Computed values

Ca5Pb3 (space group P63/mcm) | r²SCAN+rVV10 | density ρ: 5.23 g/cm3 | formation energy with respect to competing phases: 29 meV per atom | cohesive energy: 3.22 eV atom⁻¹ | total density of states (TDOS) at EF: 0.72 per eV per atom
mercury tin fluoride (Hg2SnF6) (space group C2/m) | r2SCAN | density ρ: 6.74 g/cm3 | formation energy with respect to competing phases: -68 meV per atom | cohesive energy: 3.18 eV atom⁻¹